{"compound": "α-MoGe₂ (001) on top of bcc W (100), fit 3", "method": "r2SCAN+rVV10", "interfacial work of separation [J/m²]": 5.52, "d_min (film–substrate) [Å]": 2.50, "contact potential difference Φ(MoGe₂) − Φ(W) [eV]": -0.124}
{"compound": "amorphous AlNdO3 on GaN", "method": "r2SCAN", "remark": "a learned potential made the glass", "dielectric film density [g cm⁻³]": 5.13, "gate dielectric optical permittivity ε_opt": 3.41}
{"compound": "Au3Mg on amorphous HfO2", "method": "r2SCAN", "remark": "a learned potential made the glass", "work function of the separated electrode [eV]": 3.74, "unrelaxed W_sep [J/m²]": 1.64}
{"compound": "cubic SrTe (100)/cubic ZrO₂ (110) heterointerface", "method": "r2SCAN+rVV10 with HSE06 band edges", "barrier height for holes going from SrTe to ZrO₂ [eV]": 2.73, "barrier height for electrons going from ZrO₂ to SrTe [eV]": -0.0667}